DFT results

MnP-type NiSi (110) twin boundary with S in place of Ni, number of solute atoms per unit GB area = 2.94 nm⁻² by r²SCAN -> shortest S-Si distance 2.26 Å, shortest S-Ni distance 2.26 Å, Bader charge of the S solute -1.40 e, expansion normal to the boundary, relative to the clean one 0.16 Å